## dissociative attachment of a free electron to LaOF (gas phase, products LaF⁻ and O)
r²SCAN-D4//ωB97X-D3(BJ) results
remark: not checked against measurements
thermochemical threshold energy at 0 K: 6.65 eV

## gas-phase dissociative ionization e⁻ + Ni(CO)3(CNMe) → Ni(CO)3 + CNMe⁺ + 2 e⁻, CNMe: methyl isocyanide
r²SCAN-D4//ωB97X-D3(BJ) results
remark: not checked against measurements
thermochemical threshold energy at 0 K: 12.58 eV

## gas-phase dissociative electron attachment e⁻ + TeMeCl → TeCl⁻ + CH3
ωB97M-V//ωB97X-D3(BJ) results
remark: not checked against measurements
thermochemical threshold energy at 0 K: -0.09 eV

## gas-phase dissociative ionization e⁻ + HfF4(NCMe) → HfF4 + MeCN⁺ + 2 e⁻, NCMe: acetonitrile
PBE0-D3(BJ)//ωB97X-D3(BJ) results
remark: not checked against measurements
thermochemical threshold energy at 0 K: 12.56 eV

## gas-phase dissociative electron attachment e⁻ + Fe(CO)3(NCMe) → Fe(CO)3⁻ + MeCN, NCMe: acetonitrile
ωB97M-V//ωB97X-D3(BJ) results
remark: not checked against measurements; a ground state's spin is unsure
thermochemical threshold energy at 0 K: -0.19 eV

## gas-phase DI process e⁻ + RhCl(OH) → 2e⁻ + RhCl⁺ + OH
r²SCAN-D4//ωB97X-D3(BJ) results
remark: not checked against measurements
thermochemical threshold energy at 0 K: 11.98 eV

## dissociative electron ionisation of an isolated POI<sub>2</sub> molecule giving neutral POI, I⁺ and 2 outgoing electrons
ωB97M-V//ωB97X-D3(BJ) results
remark: not checked against measurements
thermochemical threshold energy at 0 K: 10.78 eV

## gas-phase Cl⁺ formation via e⁻ + NbCl → Nb + Cl⁺ + 2e⁻
CCSD(T)//ωB97X-D3(BJ) results
remark: not checked against measurements
thermochemical threshold energy at 0 K: 17.42 eV

## dissociative attachment of a free electron to Ge(O)H (gas phase, products GeH⁻ and O)
B2GP-PLYP-D3(BJ)//ωB97X-D3(BJ) results
remark: not checked against measurements
thermochemical threshold energy at 0 K: 3.38 eV

## the gas-phase dissociative ionization e⁻ + GeF3(NH2) → GeF3⁺ + NH2 + 2 e⁻
B2GP-PLYP-D3(BJ)//ωB97X-D3(BJ) results
remark: not checked against measurements
thermochemical threshold energy at 0 K: 13.95 eV

## the gas-phase dissociative ionization e⁻ + CuCl(OH2) → CuCl + H2O⁺ + 2 e⁻
ωB97M-V//ωB97X-D3(BJ) results
remark: not checked against measurements
thermochemical threshold energy at 0 K: 13.62 eV

## the gas-phase dissociative electron attachment e⁻ + HMe-amd → CH3NC(CH3)NH + CH3⁻, parent molecule: N,N'-dimethylacetamidine
PBE0-D3(BJ)//ωB97X-D3(BJ) results
remark: not checked against measurements
thermochemical threshold energy at 0 K: 3.35 eV

## gas-phase dissociative ionization e⁻ + W(CO)4(CNMe) → W(CO)3(CNMe)⁺ + CO + 2 e⁻, CNMe: methyl isocyanide
B2GP-PLYP-D3(BJ)//ωB97X-D3(BJ) results
remark: not checked against measurements
thermochemical threshold energy at 0 K: 9.36 eV

## gas-phase ion-pair formation e⁻ + TeMe(NHMe) → TeMe⁻ + NHMe⁺ (rearranged) + e⁻
B2GP-PLYP-D3(BJ)//ωB97X-D3(BJ) results
remark: not checked against measurements
thermochemical threshold energy at 0 K: 6.28 eV

## dissociative electron ionisation of an isolated NiCl<sub>2</sub>(C<sub>2</sub>H<sub>4</sub>) molecule giving neutral NiCl(C<sub>2</sub>H<sub>4</sub>), Cl⁺ and 2 outgoing electrons
B2GP-PLYP-D3(BJ)//ωB97X-D3(BJ) results
remark: not checked against measurements; spin-contaminated
thermochemical threshold energy at 0 K: 15.05 eV

## the gas-phase dissociative ionization e⁻ + TiCl3(OAc) → TiCl3 + OAc⁺ (rearranged) + 2 e⁻
ωB97M-V//ωB97X-D3(BJ) results
remark: not checked against measurements
thermochemical threshold energy at 0 K: 11.51 eV